Simulation summary

| compound | space group | system | functional | remark | result |
|---|---|---|---|---|---|
| diamond (carbon) | - | substitutional N atom (N_C), uncharged, spin moment 1 μB per defect, 1e20 defects per cm³ | HSE06 (partly with r2SCAN force constants) + T-matrix and Boltzmann transport | the same calculation in r2SCAN missed its lab check; leaves out scattering by the defect's spin or reorientation; from a small supercell, whose images affect the defect strongly | LTC at room temperature with a 20 nm boundary MFP 70.5 W/(m·K); LTC at room temperature with a 100 nm boundary MFP 224 W/(m·K); LTC at room temperature with a 1000 nm boundary MFP 586 W/(m·K) |
| corundum-type gallium oxide | - | B replacing Ga (B_Ga), charge q = 0, with off-site relaxation of B, n_def = 1×10²⁰ cm⁻³, avg. over directions | HSE06 (partly with r2SCAN force constants) + T-matrix and Boltzmann transport | the same calculation in r2SCAN missed its lab check; the change in the bonds probably reaches beyond the atoms calculated | LTC at room temperature with a 20 nm boundary MFP 5.00 W/(m·K); LTC at room temperature with a 100 nm boundary MFP 7.27 W/(m·K); LTC at room temperature with a 1000 nm boundary MFP 10.4 W/(m·K) |
| cubic BAs | F-43m | Hf on B's site, charge +1, Hf relaxed off the site, no free-carrier scattering | PBEsol (partly with r2SCAN force constants) + T-matrix and Boltzmann transport | the same calculation in r2SCAN missed its lab check on dopants that give free carriers; rough, as it's largely extrapolated to long waves; from a small supercell, whose images affect the defect strongly | phonon thermal conductivity at room temperature and a defect density of 1 × 10²¹ cm⁻³ 25.0 W/(m·K) |
| w-indium nitride | - | As replacing In (As_In), charge state +2, free-carrier scattering neglected, defect concentration 1 × 10²⁰ cm⁻³, directionally averaged | r2SCAN + T-matrix and Boltzmann transport | this method missed its lab check on dopants that give free carriers; the defect's scattering is probably a little low | κ_lat at room temperature with the defect modeled as a pure force-constant perturbation 68.5 W/(m·K) |
| alpha-Al2O3 | R-3c | Ni on Al's site, charge +1, no free-carrier scattering, 1e20 defects/cm³, averaged over directions | r2SCAN + T-matrix and Boltzmann transport | this method missed its lab check on dopants that give free carriers; the defect's scattering is probably a little low | κ_lat at room temperature with the defect modeled as a pure force-constant perturbation 37.6 W/(m·K) |
| β-Si3N4 | P63/m | Cr on Si's site, neutral, 2 unpaired electrons, 1e20 defects/cm³, averaged over directions | HSE06 (partly with r2SCAN force constants) + T-matrix and Boltzmann transport | the same calculation in r2SCAN missed its lab check; leaves out scattering by the defect's spin or reorientation; this method makes the pure crystal's conductivity far too high | phonon thermal conductivity at room temperature with the defect's mass mismatch but unchanged force constants 159 W/(m·K); κ_lat at room temperature with the defect modeled as a pure force-constant perturbation 135 W/(m·K) |
| 4H-silicon carbide | - | Hf replacing C (Hf_C), 4H structure, Hf relaxed to an interstitial-like position next to the vacant hexagonal carbon site, defect charge +2, excluding scattering by free carriers, mean over crystal directions | r2SCAN + T-matrix and Boltzmann transport | this method missed its lab check on dopants that give free carriers; the defect's scattering is probably a little low; rough, as it's largely extrapolated to long waves | phonon thermal conductivity at room temperature and a defect density of 1 × 10²¹ cm⁻³ 29.4 W/(m·K) |
| ZnInGaO4 (indium gallium zinc oxide) | R3m, No. 160 | As replacing In (As_In), ordered cell, defect charge +2, defect density 1e20 cm⁻³, scattering by free carriers not included | r2SCAN + T-matrix and Boltzmann transport | this method missed its lab check on dopants that give free carriers; the defect's scattering is probably a little low; the real, disordered material conducts heat much less well | lattice thermal conductivity perpendicular to the c axis at room temperature 23.2 W/(m·K); phonon thermal conductivity parallel to the c-axis at room temperature 17.8 W/(m·K) |
| wurtzite GaN | P63mc | Ir on Ga's site, charge +2, no free-carrier scattering, 1e20 defects/cm³, averaged over directions | r2SCAN + T-matrix and Boltzmann transport | this method missed its lab check on dopants that give free carriers; the defect's scattering is probably a little low | κ_lat at room temperature with the defect modeled as a pure force-constant perturbation 146 W/(m·K) |
| wurtzite aluminum nitride | P6_3mc, No. 186 | Ta replacing Al (Ta_Al), neutral charge state, spin moment 2 μB, orientationally averaged | HSE06 (partly with r2SCAN force constants) + T-matrix and Boltzmann transport | the same calculation in r2SCAN missed its lab check; leaves out scattering by the defect's spin or reorientation | κph (T = 300 K, n_def = 1 × 10¹⁷ cm⁻³) 336 W/(m·K); κ_lat(300 K) at a defect concentration of 1×10¹⁸ cm⁻³ 312 W/(m·K); κ_lat(300 K) at a defect concentration of 1×10¹⁹ cm⁻³ 235 W/(m·K); kph (300 K, defect conc. 1e20 cm⁻³) 105 W/(m·K); phonon thermal conductivity at room temperature and a defect density of 1 × 10²¹ cm⁻³ 27.1 W/(m·K) |
| zinc blende Ge0.5Si0.5 | - | P replacing Si (P_Si), ordered cell, defect charge +1, defect density 1e20 cm⁻³, scattering by free carriers not included | r2SCAN + T-matrix and Boltzmann transport | this method missed its lab check on dopants that give free carriers; the real, disordered material conducts heat much less well | LTC at room temperature with a 20 nm boundary MFP 9.95 W/(m·K); LTC at room temperature with a 100 nm boundary MFP 27.1 W/(m·K); LTC at room temperature with a 1000 nm boundary MFP 65.4 W/(m·K) |
| ZB indium phosphide | - | O replacing P (O_P), charge state -1, free-carrier scattering neglected, defect concentration 1 × 10²⁰ cm⁻³ | HSE06 (partly with r2SCAN force constants) + T-matrix and Boltzmann transport | the same calculation in r2SCAN missed its lab check on dopants that give free carriers; from a small supercell, whose images affect the defect strongly | phonon thermal conductivity at room temperature with the defect's mass mismatch but unchanged force constants 69.1 W/(m·K) |
| diamond cubic Si | Fd-3m | interstitial Mg, charge +2, no free-carrier scattering | r2SCAN + T-matrix and Boltzmann transport | this method missed its lab check on dopants that give free carriers | κph (T = 300 K, n_def = 1 × 10¹⁷ cm⁻³) 165 W/(m·K); κ_lat(300 K) at a defect concentration of 1×10¹⁸ cm⁻³ 164 W/(m·K); κ_lat(300 K) at a defect concentration of 1×10¹⁹ cm⁻³ 155 W/(m·K); kph (300 K, defect conc. 1e20 cm⁻³) 115 W/(m·K); phonon thermal conductivity at room temperature and a defect density of 1 × 10²¹ cm⁻³ 58.1 W/(m·K) |
| monoclinic HfO2 | P21/c | W on Hf's site, charge +2, no free-carrier scattering, 1e20 defects/cm³, axes a < b < c | PBEsol (partly with r2SCAN force constants) + T-matrix and Boltzmann transport | the same calculation in r2SCAN missed its lab check on dopants that give free carriers; the defect's scattering is probably a little low; the change in the bonds probably reaches beyond the atoms calculated; the host's anharmonic force constants fit less well than usual | lattice thermal conductivity κ_lat in the [100] direction at room temperature 12.1 W/(m·K); lattice contribution to the thermal conductivity along [010] at room temperature 13.9 W/(m·K); phonon thermal conductivity normal to the (001) plane at room temperature 10.5 W/(m·K) |
| cubic indium arsenide | F-43m, No. 216 | B replacing As (B_As), defect charge -2, carrier-phonon scattering not included | PBEsol (partly with r2SCAN force constants) + T-matrix and Boltzmann transport | the same calculation in r2SCAN missed its lab check on dopants that give free carriers; the defect's scattering is probably a little low; the host's gap nearly or wholly closes in this functional | κph (T = 300 K, n_def = 1 × 10¹⁷ cm⁻³) 20.8 W/(m·K); κ_lat(300 K) at a defect concentration of 1×10¹⁸ cm⁻³ 20.7 W/(m·K); κ_lat(300 K) at a defect concentration of 1×10¹⁹ cm⁻³ 19.8 W/(m·K); kph (300 K, defect conc. 1e20 cm⁻³) 15.4 W/(m·K); phonon thermal conductivity at room temperature and a defect density of 1 × 10²¹ cm⁻³ 7.99 W/(m·K) |
| cubic boron phosphide | - | O at an interstitial site (O_i), zero net charge | HSE06 (partly with r2SCAN force constants) + T-matrix and Boltzmann transport | the same calculation in r2SCAN missed its lab check; from a small supercell, whose images affect the defect strongly | κph (T = 300 K, n_def = 1 × 10¹⁷ cm⁻³) 534 W/(m·K); κ_lat(300 K) at a defect concentration of 1×10¹⁸ cm⁻³ 520 W/(m·K); κ_lat(300 K) at a defect concentration of 1×10¹⁹ cm⁻³ 436 W/(m·K); kph (300 K, defect conc. 1e20 cm⁻³) 246 W/(m·K); phonon thermal conductivity at room temperature and a defect density of 1 × 10²¹ cm⁻³ 110 W/(m·K) |
| cubic gallium phosphide | - | H replacing P (H_P), q = 0, H displaced into an interstitial–vacancy-like geometry, n_def = 1 × 10²⁰ cm⁻³ | r2SCAN + T-matrix and Boltzmann transport | this method missed its lab check | LTC at room temperature with a 20 nm boundary MFP 5.34 W/(m·K); LTC at room temperature with a 100 nm boundary MFP 9.82 W/(m·K); LTC at room temperature with a 1000 nm boundary MFP 17.3 W/(m·K) |
| diamond-cubic germanium | Fd-3m, No. 227 | substitutional Mg atom (Mg_Ge), charge state -2, free-carrier scattering neglected, defect concentration 1 × 10²⁰ cm⁻³ | HSE06 (partly with r2SCAN force constants) + T-matrix and Boltzmann transport | the same calculation in r2SCAN missed its lab check on dopants that give free carriers | LTC at room temperature with a 20 nm boundary MFP 6.88 W/(m·K); LTC at room temperature with a 100 nm boundary MFP 13.0 W/(m·K); LTC at room temperature with a 1000 nm boundary MFP 21.3 W/(m·K) |
| baddeleyite (zirconia) | - | In replacing Zr (In_Zr), charge state -1, free-carrier scattering neglected, defect concentration 1×10²⁰ cm⁻³, lattice parameters a < b < c | HSE06 (partly with r2SCAN force constants) + T-matrix and Boltzmann transport | the same calculation in r2SCAN missed its lab check on dopants that give free carriers; the defect's scattering is probably a little low; the host's anharmonic force constants fit less well than usual | lattice thermal conductivity κ_lat in the [100] direction at room temperature 10.1 W/(m·K); lattice contribution to the thermal conductivity along [010] at room temperature 12.0 W/(m·K); phonon thermal conductivity normal to the (001) plane at room temperature 8.95 W/(m·K) |
| BN (boron nitride) | F-43m, No. 216 | P replacing B (P_B), neutral, defect concentration 1 × 10²⁰ cm⁻³ | r2SCAN + T-matrix and Boltzmann transport | this method missed its lab check | phonon thermal conductivity at room temperature with the defect's mass mismatch but unchanged force constants 488 W/(m·K); κ_lat at room temperature with the defect modeled as a pure force-constant perturbation 435 W/(m·K) |
| rutile tin dioxide | - | O vacancy, charge state +2, free-carrier scattering neglected, defect concentration 1 × 10²⁰ cm⁻³ | PBEsol (partly with r2SCAN force constants) + T-matrix and Boltzmann transport | the same calculation in r2SCAN missed its lab check on dopants that give free carriers; the defect's scattering is probably a little low; a lower structure may have been missed; this charge state may not be the stable one | lattice thermal conductivity perpendicular to the c axis at room temperature 24.2 W/(m·K); phonon thermal conductivity parallel to the c-axis at room temperature 36.0 W/(m·K) |
| periclase (magnesium oxide) | - | Pt replacing Mg (Pt_Mg), defect charge +2, carrier-phonon scattering not included | HSE06 (partly with r2SCAN force constants) + T-matrix and Boltzmann transport | the same calculation in r2SCAN missed its lab check on dopants that give free carriers; the defect's scattering is probably a little low | κph (T = 300 K, n_def = 1 × 10¹⁷ cm⁻³) 54.8 W/(m·K); κ_lat(300 K) at a defect concentration of 1×10¹⁸ cm⁻³ 54.4 W/(m·K); κ_lat(300 K) at a defect concentration of 1×10¹⁹ cm⁻³ 51.2 W/(m·K); kph (300 K, defect conc. 1e20 cm⁻³) 36.1 W/(m·K); phonon thermal conductivity at room temperature and a defect density of 1 × 10²¹ cm⁻³ 13.2 W/(m·K) |
| zinc blende gallium arsenide | F-43m, No. 216 | Mo replacing Ga (Mo_Ga), charge state -1, free-carrier scattering neglected, defect concentration 1 × 10²⁰ cm⁻³ | PBEsol (partly with r2SCAN force constants) + T-matrix and Boltzmann transport | the same calculation in r2SCAN missed its lab check on dopants that give free carriers; the defect's scattering is probably a little low; the change in the bonds probably reaches beyond the atoms calculated; from a small supercell, whose images affect the defect strongly; sensitive to a small gap between the defect's levels | κ_lat at room temperature with the defect modeled as a pure force-constant perturbation 28.8 W/(m·K) |
| bixbyite indium oxide | Ia-3, No. 206 | Nb replacing In (Nb_In), In(C2) site, q = +2, without phonon-carrier scattering, n_def = 1e20 cm⁻³ | PBEsol (partly with r2SCAN force constants) + T-matrix and Boltzmann transport | the same calculation in r2SCAN missed its lab check on dopants that give free carriers | phonon thermal conductivity at room temperature with the defect's mass mismatch but unchanged force constants 12.7 W/(m·K) |